DFT results

At the DFT (PBE) level, Li3Ag3Sn2 (Pmm2, #25) ((001) biaxial strain, ε_∥ = -4.5%, ε_⊥ = 0) shows a N(E) within ~0.2 eV of E_F of 0.270 states/eV per atom, a strain energy E_s of 32.45 meV atom⁻¹ and a direction-averaged in-plane stress σ_ip (positive for tension) of -7.022 GPa.
According to MACE-MPA-0 (machine-learned potential), CdZn3S4 (P3m1, #156) (+1.6% [0001] uniaxial strain) has an atomic volume of 21.8 Å3/atom.
According to PBE0@PBE, a two-dimensional structure of NbSeSI2 has a calculated band gap E_g of 2.92 eV.
According to r2SCAN meta-GGA, SnZr3Ge4 (P-43m, #215) has an atomic volume of 29.2 Å3/atom.